The reaction O-H* + MoO2(acac)2 → O-MoO2(acac)* + Hacac (MoO2(acac)2 = bis(acetylacetonato)dioxomolybdenum) on H/O/TiN(111) with a full O layer on the next-layer N sites and an H:O ratio of 1:3, H sitting on O (1.62 nm² slab cell, gas phase at 10 Pa) was studied in transition-state theory on r2SCAN+rVV10 (remark: this method missed its lab check on sticking probabilities; a structure isn't fully relaxed; other bonds change too; the path was followed in a higher electronic state), where its log k_b (base 10, backward reaction, s⁻¹) at 250 °C equals 1.2 and its lg of the reactive collision probability at the surface at 250 °C equals -7.1.

The reaction O-[C3H9Si]* + ZrCp(NMe2)3 → O-Zr(C5H5)(NMe2)2* + [C3H9Si]NMe2 (ZrCp(NMe2)3 = (cyclopentadienyl)tris(dimethylamido)zirconium) at a full inhibitor layer of (dimethylamino)trimethylsilane (bound by SiMe3(NMe2) + H* → SiC3H9* + C2H7N; 2.5 per nm²), less one molecule per cell, on amorphous HfO₂ with 6.7×10¹⁴ OH/cm² (1.19 nm² slab cell, gas phase at 10 Pa) was studied in transition-state theory on rev-vdW-DF2//r2SCAN+rVV10 (remark: not checked against measurements; from a constrained structure, not a true saddle; one patch of a glass that a learned potential made; with estimated vibrations), where its log10 of the net rate per site in s⁻¹ at 150 °C, ignoring competing reactions equals -17.3, its log10 of the net rate per site in s⁻¹ at 250 °C, ignoring competing reactions equals -15.1 and its log10 of the net rate per site in s⁻¹ at 350 °C, ignoring competing reactions equals -13.7.

The reaction [C7H17NO2Si]H* + Ru(EtCp)2 → [C7H17NO2Si]Ru(EtCp)* + EtCpH (Ru(EtCp)2 = bis(ethylcyclopentadienyl)ruthenium) at a full inhibitor layer of (3-aminopropyl)triethoxysilane (bound by APTES + H* → SiC7H18NO2* + C2H6O; 1.4 per nm²) on amorphous SiO₂ with 4.1×10¹⁴ OH/cm² (1.45 nm² slab cell, gas phase at 10 Pa) was studied in transition-state theory on ωB97M-V//r2SCAN+rVV10 (remark: not checked against measurements; an unconfirmed saddle; one patch of a glass that a learned potential made; the separated products may be too high; the slab has a lower form; with estimated vibrations), where its log10 of the net rate per site in s⁻¹ at 150 °C, ignoring competing reactions equals -29.9.